4H-SiC [P63mc], As on Si's site next to interstitial C, in its lowest form at each charge
functional: HSE06
remark: the spin is unsure; the pair may not be bound; its two charges lie on unlike sites or axes; not checked against measurements
defect level E(+1/0) − Ev, hydrostatic strain with ΔV/V₀ = -1.5%: 1.659 eV
defect level E(+1/0) − Ev, hydrostatic strain with ΔV/V₀ = +1.5%: 1.717 eV
(+1/0) charge transition level above the VBM at -2% biaxial strain in the (001) plane: 1.703 eV
(+1/0) charge transition level above the VBM at +2% biaxial strain in the (001) plane: 1.472 eV
thermodynamic transition level (+1/0) relative to the valence band maximum, uniaxial stress along [100] giving -1% strain, energetically preferred orientation: 1.593 eV
thermodynamic transition level (+1/0) relative to the valence band maximum, uniaxial stress along [100] giving +1% strain, energetically preferred orientation: 1.601 eV

rutile SnO2 [P42/mnm], Mo substituting for Sn, lowest-energy configuration for each charge state
functional: HSE06
remark: the supercell may bias an open shell's anisotropy; not checked against measurements
defect level E(+1/0) − Ev, hydrostatic strain with ΔV/V₀ = -1.5%: 2.734 eV
defect level E(+1/0) − Ev, hydrostatic strain with ΔV/V₀ = +1.5%: 2.637 eV
(+1/0) charge transition level above the VBM at -2% biaxial strain in the (001) plane: 2.799 eV
(+1/0) charge transition level above the VBM at +2% biaxial strain in the (001) plane: 2.602 eV
defect level E(+1/0) − Ev, uniaxially stressed along [100] to -1% strain: 2.696 eV
defect level E(+1/0) − Ev, uniaxially stressed along [100] to +1% strain: 2.675 eV

AlN, Ca substituting for Al paired with O substituting for N, lowest-energy configuration for each charge state
functional: HSE06
remark: not checked against measurements
defect level E(+1/0) − Ev, hydrostatic strain with ΔV/V₀ = -1.5%: 0.520 eV
defect level E(+1/0) − Ev, hydrostatic strain with ΔV/V₀ = +1.5%: 0.524 eV
(+1/0) charge transition level above the VBM at -2% biaxial strain in the (001) plane: 0.719 eV
(+1/0) charge transition level above the VBM at +2% biaxial strain in the (001) plane: 0.325 eV
thermodynamic transition level (+1/0) relative to the valence band maximum, uniaxial stress along [100] giving -1% strain, energetically preferred orientation: 0.562 eV
thermodynamic transition level (+1/0) relative to the valence band maximum, uniaxial stress along [100] giving +1% strain, energetically preferred orientation: 0.485 eV

zircon-type HfSiO4, vanadium substituting for Hf, lowest-energy configuration for each charge state
functional: HSE06
remark: the supercell may bias an open shell's anisotropy; not checked against measurements
defect level E(0/-1) − Ev, hydrostatic strain with ΔV/V₀ = -1.5%: 2.653 eV
defect level E(0/-1) − Ev, hydrostatic strain with ΔV/V₀ = +1.5%: 2.408 eV
(0/-1) charge transition level above the VBM at -2% biaxial strain in the (001) plane: 2.667 eV
(0/-1) charge transition level above the VBM at +2% biaxial strain in the (001) plane: 2.404 eV
thermodynamic transition level (0/-1) relative to the valence band maximum, uniaxial stress along [100] giving -1% strain, energetically preferred orientation: 2.538 eV
thermodynamic transition level (0/-1) relative to the valence band maximum, uniaxial stress along [100] giving +1% strain, energetically preferred orientation: 2.480 eV

GaN, Fe substituting for Ga paired with Be in an interstitial position, lowest-energy configuration for each charge state
functional: HSE06
remark: not checked against measurements
defect level E(+1/0) − Ev, hydrostatic strain with ΔV/V₀ = -1.5%: 3.128 eV
defect level E(+1/0) − Ev, hydrostatic strain with ΔV/V₀ = +1.5%: 3.003 eV
(+1/0) charge transition level above the VBM at -2% biaxial strain in the (001) plane: 3.286 eV
(+1/0) charge transition level above the VBM at +2% biaxial strain in the (001) plane: 2.679 eV
thermodynamic transition level (+1/0) relative to the valence band maximum, uniaxial stress along [100] giving -1% strain, energetically preferred orientation: 3.070 eV
thermodynamic transition level (+1/0) relative to the valence band maximum, uniaxial stress along [100] giving +1% strain, energetically preferred orientation: 2.986 eV

GaAs, Zr substituting for Ga, lowest-energy configuration for each charge state
functional: HSE06
defect level E(+1/0) − Ev, hydrostatic strain with ΔV/V₀ = -1.5%: 1.025 eV
defect level E(+1/0) − Ev, hydrostatic strain with ΔV/V₀ = +1.5%: 1.031 eV
(+1/0) transition level above the valence band maximum under -2% biaxial (001) in-plane strain, for the lowest-energy orientation: 0.883 eV
(+1/0) transition level above the valence band maximum under +2% biaxial (001) in-plane strain, for the lowest-energy orientation: 0.849 eV
thermodynamic transition level (+1/0) relative to the valence band maximum, uniaxial stress along [110] giving -1% strain, energetically preferred orientation: 0.955 eV
thermodynamic transition level (+1/0) relative to the valence band maximum, uniaxial stress along [110] giving +1% strain, energetically preferred orientation: 0.988 eV

MgO, Ga substituting for Mg paired with Li substituting for Mg, lowest-energy configuration for each charge state
functional: HSE06
remark: the pair may not be bound; not checked against measurements
defect level E(0/-2) − Ev, hydrostatic strain with ΔV/V₀ = -1.5%: 6.247 eV
defect level E(0/-2) − Ev, hydrostatic strain with ΔV/V₀ = +1.5%: 5.961 eV
(0/-2) transition level above the valence band maximum under -2% biaxial (001) in-plane strain, for the lowest-energy orientation: 6.322 eV
(0/-2) transition level above the valence band maximum under +2% biaxial (001) in-plane strain, for the lowest-energy orientation: 5.824 eV
thermodynamic transition level (0/-2) relative to the valence band maximum, uniaxial stress along [110] giving -1% strain, energetically preferred orientation: 6.130 eV
thermodynamic transition level (0/-2) relative to the valence band maximum, uniaxial stress along [110] giving +1% strain, energetically preferred orientation: 5.991 eV

monoclinic HfO2 [P21/c], C on O's site next to Ca on Hf's site, in its lowest form at each charge
functional: HSE06
remark: the pair may not be bound; the supercell may bias an open shell's anisotropy; its two charges lie on unlike sites or axes; not checked against measurements
defect level E(-1/-3) − Ev, hydrostatic strain with ΔV/V₀ = -1.5%: 3.822 eV
defect level E(-1/-3) − Ev, hydrostatic strain with ΔV/V₀ = +1.5%: 3.710 eV
(-1/-3) charge transition level above the VBM at -2% biaxial strain in the (001) plane: 3.849 eV
(-1/-3) charge transition level above the VBM at +2% biaxial strain in the (001) plane: 3.712 eV
defect level E(-1/-3) − Ev, uniaxially stressed along [100] to -1% strain: 3.785 eV
defect level E(-1/-3) − Ev, uniaxially stressed along [100] to +1% strain: 3.741 eV